DFT results

Task: estimate the PBE0-D3(BJ)//ωB97X-D3(BJ) result for NiCl2 + SiHCl3 → NiH(SiCl3)Cl2 (gas phase, oxidative addition) (remark: the same calculation in ωB97M-V missed its lab check on activation energies; the saddle lies below the product; part of the path wasn't followed, so the barrier may be higher; a far lower saddle may exist).
Answer: H(TS) − H(reactants) at 298 K, triplet path, reactants at infinite separation 202.2 kJ mol⁻¹

Task: estimate the PBE0-D3(BJ)//ωB97X-D3(BJ) result for the vapor-phase conversion of TiBr4 and Ga(CH3)3 into Ti(CH3)Br3 and Ga(CH3)2Br by exchange of ligands (remark: not checked against measurements).
Answer: TS enthalpy at 298 K relative to separated reactants (singlet pathway, step 2 of 2) 6.8 kJ mol⁻¹